Zr₂C (dizirconium carbide) (P4₂/mnm) was studied in PBEsol, where its ρλ product along [001] equals 11.45 10⁻¹⁶ Ω m².

Within r2SCAN, Mg₄O₅Zn (Immm) is found to have a unit cell dimension a of 2.980 Å, a lattice constant b of 4.210 Å, a unit cell dimension c of 14.89 Å, a ρ_calc of 4.311 g/cm³, a nearest-neighbor distance averaged over all atoms of 2.096 Å and a shortest Mg nearest-neighbour distance of 2.085 Å.